The reaction Mo(PhEt)2 → C16H19Mo* + H* (by C-H scission; Mo(PhEt)2 = bis(ethylbenzene)molybdenum) at a full inhibitor layer of aniline (bound by aniline → C6H6N* + ½ H2; 2.6 per nm²) on bare Mo(110) (1.54 nm² cell) was studied in r2SCAN+rVV10 (remark: a spectator ligand has slipped on or left its metal; an unconfirmed saddle; the inhibitors move aside, over an unknown barrier), where its Bader net atomic charge of the reacting Mo at the saddle point equals 0.23 e, its Bader net atomic charge of the reacting C at the saddle point equals -0.42 e and its Bader net atomic charge of the reacting H at the saddle point equals -0.16 e.